Simulation summary

r2SCAN+D3(BJ) run on Zn2CuTa (space group P4mm) finished: volume = 13.9 Å³ per atom
SCAN run on SnCuRhMg (space group F-43m), substitutional In impurity at the Sn site (InSn), dopant: In, 25% (remark: doubtful: the cell isn't fully relaxed) finished: density of states within about 0.4 eV of the Fermi level = 0.370 states/eV per atom
rVV10 run on ScGe2Sb3Te8 (space group Cm), freestanding sheet, layer count 1 (remark: doubtful) finished: electron affinity = 4.72 eV
r2SCAN meta-GGA run on CdK2Cl4 (space group C2/m), (100) surface plane, d_slab = 5.7 Å finished: ionization energy = 6.24 eV
HSE06 hybrid DFT run on In8PAs3Sb4 (space group Pm), neutral antisite As on the Sb sublattice (AsSb) (site 4 of 4), 32-atom supercell, referenced to the pure elements (remark: doubtful: it includes the strain energy of another functional's geometry) finished: formation energy = -0.26 eV
HSE06 hybrid DFT run on MnHf3N (space group Cmcm) finished: calculated band gap = 0.00 eV
DFT-LDA run on AlIn4N5 (space group I-4m2), (100) surface plane, d_slab = 6.9 Å (remark: doubtful: the cells may differ in a second way, such as a distortion that only some of them made, so their differences needn't come from the stated change) finished: electron affinity = 4.95 eV
HSE06 hybrid DFT run on InPdPtSc (space group F-43m), (110) surface plane, d_slab = 6.9 Å (remark: doubtful: it includes the strain energy of another functional's geometry) finished: surface energy = 1.24 J/m²
r2SCAN meta-GGA run on Rh4BaSi4 (space group I4/m), substitutional Ge impurity at the Si site (GeSi), substituted fraction x = 1/12 finished: substitution energy = 0.65 eV
mBEEF run on PdTa (space group P4/mmm), (101) surface plane, d_slab = 11.5 Å finished: work function = 4.74 eV
HSE12 run on Zn3Hg2Se3Te2 (space group R3m), (11-20) surface plane, d_slab = 8.5 Å finished: calculated band gap = 2.13 eV
r2SCAN+rVV10 run on L12 Ni3Si finished: density of states within about 0.4 eV of the Fermi level = 0.597 states/eV per atom
HSE06 hybrid DFT run on Ta5VC3 (space group P3m1), neutral V vacancy, 36-atom cell, from the pure elements (remark: doubtful: it includes the strain energy of another functional's geometry) finished: formation energy = 5.00 eV
LAK run on Al4SrBa (space group F-43m), neutral Ba vacancy (VBa), 24-atom supercell, referenced to the pure elements (remark: doubtful: it includes the strain energy of another functional's geometry) finished: formation energy = 1.86 eV
HSE06 hybrid DFT run on Al3In2PAs4 (space group P1), substitutional Te impurity at the P site (TeP), substituted fraction x = 1/4 (remark: doubtful: it includes the strain energy of another functional's geometry) finished: substitution energy = 1.40 eV
DFT (PBEsol) run on Rh2Ce3 (space group R-3), (0001) surface plane, d_slab = 10.6 Å finished: calculated band gap = 0.00 eV
r2SCAN meta-GGA run on InY2N (space group Cmcm), (110) surface plane, d_slab = 10.3 Å finished: density of states within about 0.2 eV of the Fermi level = 0.624 states/eV per atom
MACE-MPA-0 (machine-learned potential) run on Ga2Co2Y (space group P4/nmm) finished: formation energy = -0.41 eV per atom
DFT-LDA run on SnPdSe3 (space group C2/m), substitutional Ga impurity at the Pd site (GaPd), substituted fraction x = 1/6 (remark: doubtful: it includes the strain energy of another functional's geometry) finished: substitution energy = 0.03 eV
HSE06 hybrid DFT run on SnS (space group Amm2) finished: density of states within about 0.4 eV of the Fermi level = 0.033 states/eV per atom
PBEsol+DMFT run on TiAuAl (space group I4mm) finished: largest lasting moment of a d shell in the paramagnet = 0.217 μB, largest instantaneous moment of a d shell = 1.663 μB, mass enhancement of the quasiparticles = 1.218
HSE06 hybrid DFT run on In3ZrHf3 (space group P63/m), neutral B interstitial (B(i)), 28-atom supercell, referenced to the pure elements (remark: doubtful: it includes the strain energy of another functional's geometry) finished: formation energy = -1.43 eV
MACE-MPA-0 (machine-learned potential) run on Mn2FeSi (space group I4/mmm), Bi substituting for Si, 1 in 8 finished: substitution energy = 3.85 eV
HSE06 hybrid DFT run on CrTl2F6 (space group P-3m1), (10-11) surface plane, d_slab = 10.4 Å finished: calculated band gap = 2.19 eV
rev-vdW-DF2 run on BiSbSeTe2 (space group R3m), freestanding sheet, layer count 2 finished: hole mass (harmonic mean over directions) = 1.346 m_e
HSE06 hybrid DFT run on AlLiCs2Cl6 (space group Fm-3m), substitutional Si impurity at the Al site (SiAl), substituted fraction x = 1/4 finished: calculated widest gap near the Fermi level = 2.425 eV, calculated gap between filled and empty levels = 1.134 eV, net spin moment of the cell = 1 μB, largest spin moment on one atom = 0.304 μB
PBEsol+DMFT run on Ti2Sr3O6 (space group I4/mmm), (101) surface plane, d_slab = 7.6 Å finished: largest lasting moment of a d shell in the paramagnet = 0.902 μB, largest instantaneous moment of a d shell = 1.396 μB
PET-OMat-S (machine-learned potential) run on Zr4CN3 (space group P4/mmm), (110) surface plane, d_slab = 9.2 Å finished: surface energy = 1.21 J/m²
PET-OMat-S+D3(BJ) (machine-learned potential) run on Ga4In2P3As3 (space group P1), neutral antisite As on the In sublattice (AsIn) (next to 2 As and 2 P), 24-atom supercell, referenced to the pure elements finished: formation energy = 1.49 eV
r2SCAN meta-GGA run on Au4Si (space group I-42m), (110) surface, 8.0 Å film (remark: doubtful) finished: work function = 4.47 eV
PET-OMAD-S (machine-learned potential) run on Al5InSc6 (space group Immm), neutral Sc vacancy (VSc) (next to 7 Al, 1 In and 6 Sc), 24-atom supercell, referenced to the pure elements finished: formation energy = 1.25 eV
MACE-MPA-0 (machine-learned potential) run on Pb5Ba3Si4O16 (space group Pm) finished: formation energy = -2.44 eV per atom